First-principles data

Ge3Si2C3 (Fmm2) by DFT-HSE06 -> calculated band gap 0.84 eV